At the DFT-r2SCAN level, LaScSe2 (P4/mmm, No. 123) shows a cell volume per atom of 25 Å³/atom.
According to AM05, O5Sc2Sr2 (C2/m, No. 12) has a cell volume per atom of 15 Å³/atom.
According to DFT-r2SCAN, CNTa2V2 (P-3m1, No. 164) has a ρab (phonon-limited, 300 K) of 24.18 μΩ-cm, a phonon contribution to the c-axis resistivity at 300 K of 23.77 μΩ-cm, an electron-phonon coupling constant λ of 0.436 and an electron mean free path (EMFP) at 300 K of 6.109 nm.
According to DFT-HSE06, AgAu3Ca8 (P422, No. 89) has an E_f of -0.5 eV/atom.
According to DFT-PBEsol, GaMnV (I4mm, No. 107) ([001] axis strained uniaxially by -0.75%) (remark: without LO-TO splitting) has an ω_max(Γ) of 348 cm-1.
According to MACE-MPA-0 (machine-learned potential), Cu2GaRh (P4/mmm, No. 123) has a cell volume per atom of 13 Å³/atom.
According to PET-MAD-S 1.6 (machine-learned potential), CMoNTi3 (Amm2, No. 38) (remark: without LO-TO splitting) has an ω_max(Γ) of 683 cm-1.
At the DFT-r2SCAN level, Pt2W (Immm, No. 71) (under 8 GPa) shows a cell volume per atom of 15 Å³/atom.
At the vdW-DF2 level, Ba2PbGeO6 (P21) shows a me* of 0.55 mₑ.
According to DFT-HSE06, ordered Sc0.5In0.5YN2 (C2/m, No. 12) has a computed smallest direct gap of 2.396 eV, an isotropic shear modulus μ (Hill approximation) of 113.7 GPa, an E_VRH of 282.8 GPa, a VRH Poisson's ratio of 0.244, a longitudinal wave speed cL in a polycrystal of 7.363 km/s and a transverse acoustic velocity vT in polycrystalline form of 4.283 km/s.
At the r2SCAN+D3(BJ) level, S3Se2TeZr3 (R3, No. 146) shows a harmonic average of the effective mass of holes over crystal directions of 0.293 mₑ.
At the DFT-PBEsol level, InAl3As4 (Pm) shows a computed electronic band gap of 1.1 eV.